Simulation summary

Te on S's site in free-standing monolayer GaS; rev-vdW-DF2; equilibrium charge state at midgap 0.00 e
MoO2Cl2 adsorbed on bare Si(100), with buckled dimers (p(2×2)), coverage 0.85 per nm², intact; r2SCAN+rVV10 (remark: at best metastable, as a reacted form is lower in r2SCAN+rVV10); surface deformation energy 1.31 eV; E_def(adsorbate) 2.73 eV; adsorbate-surface interaction energy E_int at the adsorbed geometry -7.12 eV; non-local dispersion part of the adsorption energy -0.37 eV; zero-point energy change upon adsorption (ΔZPE) 0.01 eV; highest adsorbate harmonic frequency 794 cm⁻¹
single Cu adatom at an A step (with a square microfacet) of Ru(0001); RPBE (remark: the same calculation in r2SCAN+rVV10 missed its lab check on metal adatoms); adsorption energy at the step foot, relative to the free atom (negative = bound) -3.392 eV
(0001)-oriented GaN with OH (θ = 0.75) and H₂O (θ = 0.25) preadsorbed on separate top Ga atoms, plus HCl adsorbed at an areal density of 7.6 × 10¹⁴ cm⁻², 1.05 nm^2 surface supercell; r2SCAN+rVV10 (remark: a rebuilt layer, which a real surface needn't reach; the polar slab has an unscreened field; the starting surface has a lower form); mean net atomic charge (Bader) before modification, surface Ga that gains 1 added Cl neighbors 1.74 e; ⟨q_Bader⟩ after modification, surface Ga coordinated by 1 added Cl 1.67 e; starting mean length of the surviving Ga–N back bonds at surface Ga to which 1 added Cl will be bonded 1.941 angstrom; mean bond distance from surface Ga carrying 1 added Cl to its back-bonded N neighbors, intact bonds, after modification 1.938 angstrom
clean α-Al₂O₃(0001), W atom (bonded to 6 C) of intact adsorbed W(CO)6, adsorbate coverage of 0.73 per nm²; r2SCAN+rVV10; minimum W–C bond length 2.02 angstrom; longest W–C bond length 2.07 angstrom; height above the topmost non-hydrogen atom of the adsorbate-free surface 4.1 angstrom
amorphous 2:1:1 indium-gallium-zinc oxide, O atom (bonded to 1 In and 2 Ga; 3.25 Å from the defect) at an O vacancy (charge 0; the missing O was bonded to 2 In and 1 Ga; nearest metals Ga at 1.6 Å, In at 1.7 Å, In at 2.2 Å, Zn at 3.8 Å and In at 3.9 Å); r2SCAN (remark: such values missed their lab check; a learned potential made the glass); oxygen-17 quadrupolar coupling C_Q 4.54 MHz; asymmetry ηQ of the quadrupole coupling tensor 0.48
TiSnSb (space group Fddd), r2SCAN structure, axes a < b < c; r2SCAN with spin–orbit coupling + Boltzmann transport with a constant mean free path (remark: the same calculation in r2SCAN missed its lab check; the mean Hall coefficient's sign depends on the scattering that is assumed); weak-field ordinary Hall coefficient at 295 K with the magnetic field along the a axis 4.96 ×10⁻¹⁰ m³/C; ordinary Hall effect (OHE) coefficient in a weak b-axis magnetic field at 295 K (negative for electrons) -2.35 ×10⁻¹⁰ m³/C; weak-field ordinary Hall constant at 295 K for a c-axis field (positive if hole-like) 1.75 ×10⁻¹⁰ m³/C; direction-averaged ordinary low-field Hall coefficient RH at 295 K (negative for electrons) 1.46 ×10⁻¹⁰ m³/C
aqueous [Ni(NH3)4(H2O)2]²⁺, octahedral, triplet; ωB97M-V/SMD//B3LYP-D4 with 12 explicit outer waters; sum of IAO charges on the outer-shell water molecules 0.26 e